According to MS0, Zr3NbAl2C2 (P-3m1, no. 164) (P-3m1 ordering, 17% unlike pairs) has a DOS near E_F (about ±0.4 eV) of 0.348 states/eV per atom.

According to PBEsol, Sr3NbFe2Se9 (P-3m1) has a DOS near E_F (about ±0.4 eV) of 0.702 states/eV per atom, a spin polarization near E_F of -33.70 % and a maximum local spin moment of 2.604 μ_B.

At the BLYP level, TiNiAl6 (C2, no. 5) shows a DOS near E_F (about ±0.4 eV) of 0.412 states/eV per atom.

At the HSE06 level, NbVMo4 (P2_1/m, no. 11) shows a DOS near E_F (about ±0.4 eV) of 0.436 states/eV per atom.